Crystal; Space group; Case; Method; Net spin moment of the cell [μB]; Largest spin moment on one atom [μB]
NaYP₂O₇; No. 4; Zn substitutional on Na, sublattice concentration 1/4; LDA+U; 1; 0.393
Pd9Ni2Te; P4/mmm; Pt substituting for Pd (site 2 of 4), 1 in 18; HSE06 hybrid DFT; 10.63; 1.567